With HSE06, we obtain for Ga2S2Se in I4_1md an E_form of -0.77 eV atom⁻¹.
Calculations on Fe2Co in P-3m1 (-1.5% biaxial strain in the (0001) plane) with r2SCAN+rVV10 yield a magnetization M of 2.39 μ_B/atom.
With BEEF-vdW, we obtain for ordered TiSi0.5Ge0.5 in Pmmm an E_form of -0.45 eV atom⁻¹.
Calculations on As2O2S in C2/c with HSE06 yield a calculated smallest direct gap of 2.653 eV.